Simulation summary

IrSiTe (P21/c), (010) surface, 12.5 Å film / HSE06 / calculated minimum direct band gap: 0.678 eV
(100) CaTiF6 surface (C2/m, no. 12), 12.3-Å-thick slab / HISS / calculated minimum direct band gap: 7.874 eV
(10-10) Cd3S2Te surface (P63mc, no. 186), 7.4-Å-thick slab / HSE06 / calculated minimum direct band gap: 1.712 eV
CdSiN2 (Pna21, no. 33) / LDA / calculated minimum direct band gap: 2.199 eV
ZnHfN2 (I-42d) / PBEsol / calculated minimum direct band gap: 2.587 eV
SbGaTe3 (P21/m, no. 11), sheet, 2-layer / rVV10 (remark: doubtful: the gap is so narrow that the bands may be crossed or inverted) / calculated minimum direct band gap: 0.312 eV
BaSiTe3 (P-1) / HSE06 / calculated minimum direct band gap: 1.988 eV
NbS2H (R3m, no. 160), sheet, 2-layer / LDA / calculated minimum direct band gap: 2.113 eV